DFT results

crystal & symmetry & method & result \\
\hline
RhPdPt2 & R-3m & r2SCAN & palladium electric field gradient (V$_{zz}$) -0.56 ×10²¹ V/m²; modulus of the palladium nuclear quadrupole coupling e²Qq/h 8.88 MHz; highest nuclear quadrupole resonance frequency of palladium 2.66 MHz \\
orthorhombic Ca$_4$Pd$_3$Au & Pmm2 & r2SCAN & gold electric field gradient (V$_{zz}$) 20.3 ×10²¹ V/m²; EFG asymmetry parameter η at the Au site 0.28; modulus of the gold nuclear quadrupole coupling e²Qq/h 269 MHz; highest nuclear quadrupole resonance frequency of gold 136 MHz \\
tetragonal Pd$_2$PtAgAu$_4$ & P4/mmm & r2SCAN & platinum electric field gradient (V$_{zz}$) -3.85 ×10²¹ V/m²; EFG asymmetry parameter η at the Pt site 0.00; gold electric field gradient (V$_{zz}$) 4.11 ×10²¹ V/m²; EFG asymmetry parameter η at the Au site 0.84 \\
LaRhAuSn2 & P4/nmm & r2SCAN & gold electric field gradient (V$_{zz}$) -10.6 ×10²¹ V/m²; EFG asymmetry parameter η at the Au site 0.00; modulus of the gold nuclear quadrupole coupling e²Qq/h 140 MHz; highest nuclear quadrupole resonance frequency of gold 70.1 MHz \\
hexagonal Mg$_3$Ir$_2$In$_3$ & P-62m & r2SCAN & iridium electric field gradient (V$_{zz}$) -4.04 ×10²¹ V/m²; EFG asymmetry parameter η at the Ir site 0.00 \\
tetragonal BaCa$_2$Ga & P4/mmm & r2SCAN & gallium electric field gradient (V$_{zz}$) -2.87 ×10²¹ V/m²; modulus of the gallium nuclear quadrupole coupling e²Qq/h 11.8 MHz; highest nuclear quadrupole resonance frequency of gallium 5.92 MHz \\
orthorhombic LaAuInGa$_2$ & Imm2 & r2SCAN & gold electric field gradient (V$_{zz}$) -4.99 ×10²¹ V/m²; EFG asymmetry parameter η at the Au site 0.45 \\
rhombohedral K$_4$CoIr$_3$S$_8$ & R-3m & r2SCAN & iridium electric field gradient (V$_{zz}$) 9.78 ×10²¹ V/m²; EFG asymmetry parameter η at the Ir site 0.74 \\
Sr2Rh4IrSb3 & P-4m2 & r2SCAN & iridium electric field gradient (V$_{zz}$) 7.99 ×10²¹ V/m²; EFG asymmetry parameter η at the Ir site 0.00 \\
rhombohedral Rb$_8$Au$_3$Br$_4$Cl & R-3m & r2SCAN+rVV10 & gold electric field gradient (V$_{zz}$) -0.75 ×10²¹ V/m²; EFG asymmetry parameter η at the Au site 0.51; modulus of the gold nuclear quadrupole coupling e²Qq/h 9.86 MHz; highest nuclear quadrupole resonance frequency of gold 5.13 MHz \\
BaCa4Au4 & P42/n & r2SCAN & gold electric field gradient (V$_{zz}$) -19.2 ×10²¹ V/m²; EFG asymmetry parameter η at the Au site 0.37; modulus of the gold nuclear quadrupole coupling e²Qq/h 254 MHz; highest nuclear quadrupole resonance frequency of gold 130 MHz \\
tetragonal Pd$_9$Au$_2$Sn & P4/mmm & r2SCAN & gold electric field gradient (V$_{zz}$) 0.99 ×10²¹ V/m²; EFG asymmetry parameter η at the Au site 0.00; modulus of the gold nuclear quadrupole coupling e²Qq/h 13.1 MHz; highest nuclear quadrupole resonance frequency of gold 6.53 MHz \\
monoclinic Ca$_3$La$_2$Au$_2$ & C2/m & r2SCAN & lanthanum electric field gradient (V$_{zz}$) 5.87 ×10²¹ V/m²; gold electric field gradient (V$_{zz}$) 19.7 ×10²¹ V/m²; EFG asymmetry parameter η at the Au site 0.82 \\
Ca2PtAu & Amm2 & r2SCAN & platinum electric field gradient (V$_{zz}$) 9.11 ×10²¹ V/m²; EFG asymmetry parameter η at the Pt site 0.76; gold electric field gradient (V$_{zz}$) 16.8 ×10²¹ V/m²; EFG asymmetry parameter η at the Au site 0.73; modulus of the gold nuclear quadrupole coupling e²Qq/h 222 MHz; highest nuclear quadrupole resonance frequency of gold 121 MHz \\
cubic Mn$_2$Pt$_6$B & Fm-3m & r2SCAN & platinum electric field gradient (V$_{zz}$) -5.70 ×10²¹ V/m²; EFG asymmetry parameter η at the Pt site 0.00 \\
monoclinic Zr$_2$NiPt & P2$_1$/m & r2SCAN & platinum electric field gradient (V$_{zz}$) 29.4 ×10²¹ V/m²; EFG asymmetry parameter η at the Pt site 0.40 \\